formula & space group & theory & result \\
\hline
monoclinic Cr1 Mn3 Sc2 & C2 & r2SCAN meta-GGA & nearest-neighbour Cr–Mn distance 2.54 Å; d_NN(Mn–Mn) 2.58 Å; nearest-neighbour Sc–Cr distance 2.99 Å \\
rhombohedral Au3 K3 Sb2 & R-3m & r2SCAN+rVV10 & nearest-neighbour Au–Sb distance 2.68 Å; d_NN(K–K) 3.43 Å; nearest-neighbour K–Sb distance 3.46 Å \\
orthorhombic In4 La1 Pd2 Y1 & Amm2 & r2SCAN meta-GGA & nearest-neighbour Pd–In distance 2.77 Å; nearest-neighbour La–Pd distance 3.00 Å; nearest-neighbour Y–Pd distance 3.01 Å \\
monoclinic C14H10CoN8O2 & C2/m & r2SCAN+rVV10 & nearest-neighbour C–H distance 1.08 Å; nearest-neighbour C–N distance 1.17 Å; nearest-neighbour O–N distance 1.31 Å; nearest-neighbour Co–N distance 2.07 Å \\
C3H2AgN3O2 & P21/c & r2SCAN+rVV10 & nearest-neighbour N–H distance 1.02 Å; nearest-neighbour C–N distance 1.16 Å; nearest-neighbour C–O distance 1.25 Å; nearest-neighbour O–N distance 1.29 Å; nearest-neighbour Ag–N distance 2.30 Å \\
triclinic B6 O16 Si2 Sr3 & P-1 & r2SCAN meta-GGA & nearest-neighbour B–O distance 1.34 Å; nearest-neighbour Si–O distance 1.62 Å; nearest-neighbour Sr–O distance 2.52 Å \\
rhombohedral Cl6 K1 Na2 Y1 & R3 & r2SCAN+rVV10 & nearest-neighbour Y–Cl distance 2.64 Å; nearest-neighbour Na–Cl distance 2.71 Å; nearest-neighbour K–Cl distance 3.00 Å \\
ScZrS & P4/nmm & r2SCAN meta-GGA & nearest-neighbour Zr–S distance 2.60 Å; nearest-neighbour Sc–S distance 2.65 Å \\
Na4Ce2Cl9 & P-3c1 & r2SCAN+U & nearest-neighbour Na–Cl distance 2.78 Å; nearest-neighbour Ce–Cl distance 2.80 Å \\
PaOI3 & C2/m & r2SCAN+rVV10 & nearest-neighbour Pa–O distance 2.21 Å; nearest-neighbour Pa–I distance 2.90 Å \\
orthorhombic C6 Cs3 N6 Na1 Re6 Se8 & Pmn21 & r2SCAN meta-GGA & nearest-neighbour C–N distance 1.17 Å; nearest-neighbour Re–C distance 2.09 Å; nearest-neighbour Na–N distance 2.49 Å; nearest-neighbour Re–Se distance 2.52 Å; nearest-neighbour Cs–N distance 3.14 Å \\
cubic Ba4 Cr1 O12 Pa3 & Im-3m & r2SCAN meta-GGA & nearest-neighbour Cr–O distance 2.09 Å; nearest-neighbour Pa–O distance 2.17 Å; nearest-neighbour Ba–O distance 3.07 Å \\
orthorhombic Al2 Hf1 Rh1 & Cmcm & r2SCAN meta-GGA & nearest-neighbour Rh–Al distance 2.49 Å; nearest-neighbour Hf–Rh distance 2.69 Å \\
trigonal As1 O6 Rb1 W1 & P312 & r2SCAN meta-GGA & nearest-neighbour As–O distance 1.84 Å; nearest-neighbour W–O distance 1.92 Å; nearest-neighbour Rb–O distance 2.90 Å \\
orthorhombic Ni1 Se3 Y4 & Cmmm & r2SCAN meta-GGA & nearest-neighbour Y–Ni distance 2.73 Å; nearest-neighbour Y–Se distance 2.88 Å \\
monoclinic Be1 K1 Li1 O2 & C2/c & r2SCAN meta-GGA & nearest-neighbour Be–O distance 1.67 Å; nearest-neighbour Li–O distance 1.94 Å; nearest-neighbour K–Li distance 2.51 Å \\
tetragonal Al3 La2 Pd4 Zn1 & P-4m2 & r2SCAN meta-GGA & nearest-neighbour Pd–Al distance 2.51 Å; nearest-neighbour Pd–Zn distance 2.57 Å; nearest-neighbour La–Zn distance 3.34 Å \\
monoclinic Ge3 Pd1 Y3 & C2/m & r2SCAN meta-GGA & nearest-neighbour Pd–Ge distance 2.52 Å; d_NN(Ge–Ge) 2.57 Å; nearest-neighbour Y–Ge distance 2.94 Å \\
orthorhombic Ca3 P1 Sb1 & Pnma & r2SCAN+rVV10 & nearest-neighbour Ca–P distance 2.78 Å; nearest-neighbour Ca–Sb distance 3.15 Å \\
tetragonal Ga6 Mg1 & P4/nbm & r2SCAN meta-GGA & d_NN(Ga–Ga) 2.45 Å; nearest-neighbour Mg–Ga distance 2.92 Å \\
monoclinic Mg1 Ru1 Zn6 & C2/m & r2SCAN meta-GGA & d_NN(Zn–Zn) 2.54 Å; nearest-neighbour Ru–Zn distance 2.61 Å; nearest-neighbour Mg–Ru distance 2.66 Å \\
CsSrRhF6 & Imma & r2SCAN meta-GGA & nearest-neighbour Rh–F distance 1.98 Å; nearest-neighbour Sr–F distance 2.36 Å; nearest-neighbour Cs–F distance 3.01 Å \\
trigonal Ca1 Ni2 P2 Pa1 & P-3m1 & r2SCAN meta-GGA & nearest-neighbour Ni–P distance 2.26 Å; nearest-neighbour Pa–Ni distance 2.82 Å; nearest-neighbour Ca–P distance 3.01 Å \\
hexagonal Ga2 Ge2 Ni7 & P-6m2 & r2SCAN meta-GGA & nearest-neighbour Ni–Ga distance 2.28 Å; nearest-neighbour Ni–Ge distance 2.28 Å; d_NN(Ni–Ni) 2.45 Å \\
Mo2Ru6B & Fm-3m & r2SCAN meta-GGA & nearest-neighbour Ru–B distance 2.03 Å; nearest-neighbour Mo–Ru distance 2.77 Å \\
orthorhombic C7H8Br2Pd & Pnma & r2SCAN+rVV10 & nearest-neighbour C–H distance 1.08 Å; nearest-neighbour Pd–C distance 2.16 Å; nearest-neighbour Pd–Br distance 2.45 Å \\
vacancy-ordered double perovskite Cs2CrI6 & - & r2SCAN+U+rVV10 & nearest-neighbour Cr–I distance 2.74 Å; nearest-neighbour Cs–I distance 4.00 Å \\
orthorhombic Cu3 Ga8 Mg3 & Immm & r2SCAN meta-GGA & nearest-neighbour Cu–Ga distance 2.52 Å; d_NN(Ga–Ga) 2.53 Å; nearest-neighbour Mg–Cu distance 2.79 Å; nearest-neighbour Mg–Ga distance 2.92 Å \\
LaYIn4 & F-43m & r2SCAN meta-GGA & d_NN(In–In) 3.03 Å; nearest-neighbour La–In distance 3.55 Å; nearest-neighbour Y–In distance 3.55 Å \\
tetragonal Al5 Ni4 Pd1 & P4/mmm & r2SCAN meta-GGA & nearest-neighbour Ni–Al distance 2.48 Å; nearest-neighbour Pd–Al distance 2.64 Å \\
orthorhombic N1 Y3 Zn1 & Pnma & r2SCAN meta-GGA & nearest-neighbour Y–N distance 2.40 Å; nearest-neighbour Y–Zn distance 2.86 Å \\
rhombohedral Na3 O8 Ru1 Sc3 & R-3m & r2SCAN meta-GGA & nearest-neighbour Ru–O distance 2.03 Å; nearest-neighbour Sc–O distance 2.11 Å; nearest-neighbour Na–O distance 2.42 Å \\